Q: What does LDA give for erbium-doped TiO2 anatase (2 Er in place of titanium and 1 vacant oxygen site in 8 formula units) (lowest arrangement found, stress-free, space group P1, the ideal anatase cell's axes a ≤ b) (remark: not checked against measurements; the anatase cell is probably only metastable; includes local shifts around the defects)?
A: The mean polar off-centring of titanium along the b axis is 0.191 Å, the polar displacement parallel to c averaged over titanium sites is 0.090 Å and the P_ionic from formal oxidation states is 30.3 μC/cm2.